formula  space group  system  method  remark  result
intermetallic Fe6Co2PtNi3  Pm  -1.2% biaxial strain in the (001) plane  SevenNet-0 (machine-learned potential)  -  energy relative to the unstrained cell 1.717 meV/atom; mean in-plane stress, positive in tension -1.979 GPa
copper indium aluminum oxide Cu2InAlO4  P-3m1  -  PBE+U  doubtful  hole mass (harmonic mean over directions) 2.095 m_e